{"compound": "niobium monoarsenide", "space_group": "P-6m2", "system": "W_{Nb} center, 1 in 18", "method": "GGA-PBE", "ΔE_sub [eV]": 1.35}
{"compound": "Al4TaTi", "space_group": "Amm2", "method": "PET-MAD-S 1.6 (machine-learned potential)", "volume per atom [Å³ per atom]": 15.7}